r²SCAN gives an Al<sub>In</sub> center in ThNiIn in P31m, no. 157 (1-in-9 replacement) a length of lattice vector a of 7.291 angstrom, a lattice constant c of 4.142 angstrom, an average of the 12 shortest interatomic distances from the doping site of 3.028 angstrom and a change in average atomic volume of -1.037 %.
r²SCAN gives substitutional vanadium on the Ta site in Ta<sub>4</sub>BC in P4/mcc, no. 124 (1-in-16 replacement) (remark: doubtful: the cells may differ in a second way, such as a distortion that only some of them made, so their differences needn't come from the stated change) a DOS within ~0.4 eV of E<sub>F</sub> of 0.427 states/eV per atom.
HSEsol gives the (010) surface of HfTiO4 in P21/m (3.6 Å film) a calculated E<sub>g</sub> (direct) of 5.550 eV.
r²SCAN gives a Sb<sub>Ge</sub> center in rhombohedral germanium(II) telluride (1-in-16 replacement) a length of lattice vector a of 4.199 angstrom, a lattice constant c of 11.05 angstrom, an average of the 6 shortest interatomic distances from the doping site of 3.116 angstrom and a change in average atomic volume of 0.429 %.
r²SCAN predicts that the (010) surface of AlGa5As6 in Cm (18.3 Å film) (remark: doubtful: it includes the strain energy of another functional's geometry) has a specific surface energy of 0.72 J/m^2.
GGA-PBE gives a thin (001)-oriented layer of AuCuFe<sub>2</sub>Bi<sub>2</sub> (thickness: approx. 8 Å) a DOS within ~0.2 eV of E<sub>F</sub> of 1.064 states/eV per atom, a spin polarization P close to the Fermi level of -65.32 % and a highest spin moment of any atom of 2.770 μ_B.
GGA-PBEsol gives the (010) surface of InGa2P3 in Imm2 (5.9 Å film) a specific surface energy of 0.86 J/m^2.
GGA-PBEsol gives MgCdTe<sub>2</sub> in R3m, no. 160 (biaxially strained by +0.75% in the (0001) plane ({111} in cubic notation)) a length of lattice vector a of 4.613 angstrom and a lattice constant c of 22.20 angstrom.